Q: What does LAK on r2SCAN geometries give for a Zn atom (bonded to 4 O; 2.54 Å from the defect) at interstitial H (charge -1; as a hydroxyl; nearest metals Zn at 2.5 Å, Zn at 2.5 Å, Zn at 2.7 Å, Zn at 3.2 Å and Zn at 3.6 Å) in low-density amorphous InGaZnO4 (5.53 g/cm³) (remark: such values missed their lab check; a learned potential made the glass; it may ionize in a larger cell; metals trap two of the electrons, and in HSE06 such forms are almost never as stable as charge +1; includes a lasting rearrangement of the glass)?
A: The quadrupole coupling C_Q of ⁶⁷Zn is 22.9 MHz.